First-principles data

formula & space group & system & theory & remark & result \\
\hline
orthorhombic La5PAs4 & Immm & (010)-oriented surface, thickness t = 9.1 Å & GGA-PBEsol & - & surface energy 0.66 J/m² \\
CaPd2Au10 & P-1 & neutral Au vacancy (14-fold site), 26-atom cell, from the pure elements & GGA-PBEsol & - & formation energy 0.75 eV \\
triclinic ReSTe & P-1 & 2D sheet, 2 layers thick & rVV10 & - & electron affinity 4.26 eV \\
tetragonal plutonium oxychloride (PuOCl) & P4/nmm & (100)-oriented surface, thickness t = 5.9 Å & GGA-PBEsol & doubtful & density of states within about 0.2 eV of the Fermi level 1.937 states/eV per atom; spin polarisation near the Fermi level 100 % \\
tetragonal RbLi2F3 & I4/mmm & (100)-oriented surface, thickness t = 7.7 Å & GGA-PBEsol & - & surface energy 0.41 J/m² \\
tetragonal Ti5Se4 & I4/m & - & r2SCAN+SOC & - & density of states within about 0.4 eV of the Fermi level 0.741 states/eV per atom \\
HfNi2Te3 & C2/m & (001) surface, 21.3 Å film & OFR2 & - & work function 4.61 eV \\
orthorhombic Ti12HfIn3 & Imm2 & - & SCAN+rVV10 & - & calculated band gap 0.00 eV \\
rhombohedral Sn2GeSi3N8 & R3m & neutral silicon vacancy, relative to the pure elements, supercell of 28 atoms & HSE & doubtful: it includes the strain energy of another functional's geometry & formation energy 9.90 eV \\
tetragonal FeWO4Cl & P4/nmm & neutral tungsten vacancy, 28-atom simulation cell & LDA+U & not the ground state & net spin moment of the cell 14 μB; largest spin moment on one atom 3.304 μB \\
LaIn & - & thin film exposing the (110) face, thickness of about 14 Å, with substitution of the outermost In by Cd & AM05 & - & density of states within about 0.2 eV of the Fermi level 1.037 states/eV per atom \\
Ba2Pd3As3 & Immm & neutral Ba vacancy (next to 6 As and 8 Pd), 32-atom cell, from the pure elements & r²SCAN & - & formation energy 4.39 eV \\